Formula	System	Theory	Remark	Result
W(110) with 8.0×10¹⁴ F/cm² on its terrace	etch step *WO2F + *F → WO2F2(g) (the W is an adatom, and takes F from the terrace), surface unit cell of 1.13 nm²	transition-state theory on RPBE//r2SCAN+rVV10	not checked against measurements; the products lie above the transition state; the saddle may be that of another motion	log10 of the barrier-crossing rate constant in s⁻¹ from the initial state, 25 °C 10.2; log10 of the barrier-crossing rate constant in s⁻¹ from the initial state, 250 °C 11.4; log10 of the barrier-crossing rate constant in s⁻¹ from the initial state, 600 °C 12.0
hydroxylated monoclinic HfO2(-111), with 2.3 terminal OH and 2.3 bridging OH per nm²	reaction O-H* + AlMe2Cl → O-AlMeCl* + CH4 (first ligand exchange), 1.31 nm² surface cell	transition-state theory on HSE06-D3(BJ)//r2SCAN+rVV10	r2SCAN+rVV10 missed its lab check on barriers	base-10 logarithm of the forward reaction rate constant (s⁻¹) from the adsorbed complex at 100 °C 5.4; base-10 logarithm of the forward reaction rate constant (s⁻¹) from the adsorbed complex at 200 °C 7.0; base-10 logarithm of the forward reaction rate constant (s⁻¹) from the adsorbed complex at 300 °C 8.1; base-10 logarithm of the forward reaction rate constant (s⁻¹) from the adsorbed complex at 400 °C 8.9
amorphous AlF₃	ligand transfer F* + AlCl(CH3)2 → Cl* + AlF(CH3)2, which hands Cl to a top Al atom (originally bonded to 5 F), surface unit cell of 1.39 nm²	transition-state theory on RPBE//r2SCAN+rVV10	r2SCAN+rVV10 missed its lab check on barriers; a higher saddle may lie on the way; a lower path may exist; one site of one small amorphous model; the barrier may be largely the molecule's release from another site; the products lie above the transition state	log10 of the surface reaction rate constant in s⁻¹ at 150 °C, from the adsorbed state 2.6; log10 of the surface reaction rate constant in s⁻¹ at 250 °C, from the adsorbed state 4.6; log10 of the surface reaction rate constant in s⁻¹ at 350 °C, from the adsorbed state 5.9
hydroxylated monoclinic ZrO2(-111), with 4.5 bridging OH per nm²	reaction O-H* + O-Zr(C5H5)(NMe2)2* → (O)2Zr(C5H5)(NMe2)* + HNMe2 (later ligand exchange; following O-H* + ZrCp(NMe2)3 → O-Zr(C5H5)(NMe2)2* + HNMe2; the grafted Zr is bonded to two O of the surface), 1.33 nm² cell	transition-state theory on HSE06-D3(BJ)//r2SCAN+rVV10	r2SCAN+rVV10 missed its lab check on barriers; a higher saddle may lie on the way; may be largely strain	log10 of k in 1/s for the activated step at a temperature of 100 °C 4.3; log10 of k in 1/s for the activated step at a temperature of 200 °C 6.2; log10 of k in 1/s for the activated step at a temperature of 300 °C 7.4; log10 of k in 1/s for the activated step at a temperature of 400 °C 8.3